Simulation summary

Crystal	Case	Theory	Shortest H-Mo distance [Å]	Bader charge of the H solute [e]	Expansion normal to the boundary, relative to the clean one [Å]
H at the Σ3 (111)[1-10] symmetric tilt grain boundary in bcc Mo	interstitial, 1.45 solute atoms per nm²	r2SCAN	2.02	-0.45	0.04